[PET-MAD-S 1.6 (machine-learned potential)] NTi, uniaxial strain ε = +1.6% along [001]: elastic strain energy = 3.498 meV/atom, uniaxial stress σ (positive in tension) = 7.344 GPa
[PBEsol] low quartz (O2Si), uniaxial strain ε = -2% along [0001]: elastic strain energy = 1.737 meV/atom, uniaxial stress σ (positive in tension) = -1.851 GPa